Within r2SCAN meta-GGA, orthorhombic Fe₅As (Cmmm) is found to have an absorption of a small sphere in water (400 to 700 nm) of 16 μm²/μm³ and an absorption of a small sphere in water (700 to 1350 nm) of 4.9 μm²/μm³. Within r2SCAN meta-GGA, tetragonal Ga₄Zn₃PtBa₂ (P4̄m2) is found to have an absorption of a small sphere in water (400 to 700 nm) of 20 μm²/μm³ and an absorption of a small sphere in water (700 to 1350 nm) of 5.2 μm²/μm³. orthorhombic Cu₂BaGe (Pmmn) was studied in r2SCAN meta-GGA, where its absorption of a small sphere in water (400 to 700 nm) equals 20 μm²/μm³ and its absorption of a small sphere in water (700 to 1350 nm) equals 5.1 μm²/μm³. Within r2SCAN meta-GGA, cubic SnPtNi₂ (Fm3̄m) is found to have an absorption of a small sphere in water (400 to 700 nm) of 22 μm²/μm³ and an absorption of a small sphere in water (700 to 1350 nm) of 6.3 μm²/μm³.